Simulation summary

Calculations on V_{Ir} (q = 0) (site 1 of 4) in Ir9Ti2Sc (No. 123) (48-atom cell, from the pure elements) with r2SCAN+rVV10 yield a formation enthalpy of 2.60 eV.
Calculations on Se_{S} (q = 0) (site 1 of 2) in ordered CdS0.25Se0.75 (No. 6) (32-atom cell, from the pure elements) with SevenNet-l3i5 (machine-learned potential) yield a formation enthalpy of 0.03 eV.
With OFR2, we obtain for Sb_{Ga} (q = 0) (site 1 of 6) in Ga6InP3Sb4 (No. 8) (42-atom cell, from the pure elements) (remark: doubtful: it includes the strain energy of another functional's geometry) a formation enthalpy of 1.49 eV.
Calculations on a neutral W vacancy (site 3 of 3) in HfW3N2 (P4mm) (24-atom cell, from the pure elements) with optPBE-vdW (remark: doubtful: it includes the strain energy of another functional's geometry) yield a formation enthalpy of -0.05 eV.
Calculations on Ti_{Ta} (q = 0) (next to 12 Co, 2 Ta and 2 Ti) in Co8NbTa2Ti (No. 25) (24-atom cell, from the pure elements) with DFT (r2SCAN) (remark: doubtful) yield a formation enthalpy of -0.38 eV.
Calculations on V_{In} (q = 0) in AlInCu2O4 (No. 12) (32-atom cell, from the pure elements) with MS0 (remark: doubtful: it includes the strain energy of another functional's geometry) yield a formation enthalpy of 4.03 eV.
Calculations on Pt_{Si} (q = 0) in ZnPt2CaSi (No. 129) (30-atom cell, from the pure elements) with PET-OMat-S (machine-learned potential) yield a formation enthalpy of 1.18 eV.
Calculations on a neutral Ga-on-Al antisite (next to 1 N) in Ga2AlNP2 (Cm) (36-atom cell, from the pure elements) with DFT (PBEsol) yield a formation enthalpy of 0.41 eV.